DFT results

Within r2SCAN, C4H7NO6P2S2 (P-1) is found to have a r2SCAN band gap without spin-orbit coupling of 3.05 eV.
FeVO4·H2O (P-1) was studied in r²SCAN+U, where its bulk modulus equals 64 GPa.
BaFeBr4 (I4122) was studied in r²SCAN+U+rVV10, where its electron effective mass equals 37.00 mₑ.
La2AgAu4Si3 (P-4m2) was studied in r2SCAN, where its ħω_p (intraband, unscreened) equals 4.22 eV, its lowest unscreened intraband plasma energy over electric-field directions equals 3.59 eV, its first (lowest) plasmon energy equals 12.73 eV, its solar absorptance at zero transmittance equals 44 %, its T_vis of a 10 nm film equals 24 % and its spectral extent of optical hyperbolicity equals 0.00 eV.
Ti3AuN (Cmcm) was studied in r2SCAN, where its lightness (L*) equals 79, its a* equals 1, its CIELAB b* (+ yellow, − blue) equals 5 and its CIELAB chroma C* equals 5.
Within r²SCAN+rVV10, C7H11MnN5O7 (P-1) is found to have a distance to the convex hull of 108 meV per atom, a cohesive energy per atom of 4.78 eV/atom and a calculated density of 1.90 g/cm3.
Within r2SCAN, hcp Au is found to have a 11 component of the elastic stiffness tensor in Voigt notation of 199 GPa, a 12 component of the elastic stiffness tensor in Voigt notation of 150 GPa, a 13 component of the elastic stiffness tensor in Voigt notation of 123 GPa, a 33 component of the elastic stiffness tensor in Voigt notation of 191 GPa and a 44 component of the elastic stiffness tensor in Voigt notation of 17.0 GPa.
Sc6As2TeS3 (C2/m) was studied in r2SCAN, where its Te 5s orbital occupancy per atom equals 1.7, its mean energy of the filled tellurium 5s states measured from the Fermi level equals -12.77 eV, its Te 5p orbital occupancy per atom equals 4.6, its mean energy of the filled tellurium 5p states measured from the Fermi level equals -4.28 eV, its S 3p orbital occupancy per atom equals 4.8 and its mean energy of the filled sulfur 3p states measured from the Fermi level equals -5.52 eV.
Sr3In3Al2 (C2/m) was studied in r2SCAN, where its real part of the dielectric function at 633 nm equals -3.7 and its imaginary permittivity ε″ at 633 nm equals 18.
LiHf2VF11 (C2/m) was studied in r²SCAN+U, where its mean combined spin moment of each V atom and the polarization it induces equals 3 μB.
Na2AcPuO6 (P21/c) was studied in r²SCAN+U, where its average volume per atom equals 14.9 A^3/atom.
Within r²SCAN+rVV10, C16H16N4O (P-1) is found to have a calculated smallest direct band-gap energy Eg,dir of 2.45 eV.
Ca4InN (Cmcm) was studied in r²SCAN+rVV10, where its saturation magnetization equals 0.008 T and its spin polarization ratio at the Fermi level equals 51 %.
Within r2SCAN, Hf2PdAl (P4/nmm) is found to have a zz component of the Pd electric-field-gradient tensor in its principal axis system of 1.85 ×10²¹ V/m², a palladium electric field gradient (EFG) asymmetry parameter of 0.00, a magnitude of the Pd quadrupole coupling constant of 29.6 MHz, a highest NQR transition frequency for Pd of 8.87 MHz, a zz component of the Al electric-field-gradient tensor in its principal axis system of 0.89 ×10²¹ V/m² and an aluminum electric field gradient (EFG) asymmetry parameter of 0.00.
Within r²SCAN+rVV10, BaLaAgTeSe2 (Cmcm) is found to have an electron effective mass of 0.83 mₑ.
La3Ni8Ga (R3m) was studied in r2SCAN, where its volume-normalized absorption cross section of a small nanosphere in water (400–700 nm) equals 12 μm²/μm³ and its volume-normalized absorption cross section of a small nanosphere in water (700–1350 nm) equals 4.2 μm²/μm³.
Within r2SCAN, Nb3MoCo2 (Fmm2) is found to have a 44 component of the elastic stiffness tensor in Voigt notation of 87.3 GPa, a 55 component of the elastic stiffness tensor in Voigt notation of 78.0 GPa and a 66 component of the elastic stiffness tensor in Voigt notation of 81.3 GPa.
CaMgSiO4 (Pnma) was studied in r2SCAN, where its distance to the convex hull equals 45 meV per atom, its cohesive energy per atom equals 6.00 eV/atom and its calculated density equals 3.28 g/cm3. When CaMgSiO4 (Pnma) is measured, the density is 3.04 g/cm³ (olivine, X-ray cell).
Within r2SCAN, Pt3Sn (P63/mmc) is found to have an intraband plasma frequency of 4.66 eV, a vF,rms of 5.42 ×10⁵ m/s, a bulk resistivity × electron mean free path of 14.2 ×10⁻¹⁶ Ω m², a smallest principal plasma frequency of 3.25 eV, a ħω_p (max) of 6.64 eV and an electrical resistivity times electron mean free path (ρ·λ) for transport along the best axis of 7.03 ×10⁻¹⁶ Ω m².
Within r2SCAN, Ca2Pt2Si (C2/c) is found to have a formation energy per atom of -1.08 eV/atom.
Within r2SCAN, Pd6Cu5S (Immm) is found to have a formation energy per atom of -0.12 eV/atom.
NaBeInCl4 (P21/m) was studied in r²SCAN+rVV10, where its average volume per atom equals 23.8 A^3/atom.
Within r²SCAN+rVV10, Cs2Hg3S4 (Ibam) is found to have an electron effective mass of 0.33 mₑ.
Within r2SCAN, Ca2ZnIn (P4/mmm) is found to have an average volume per atom of 26.3 A^3/atom.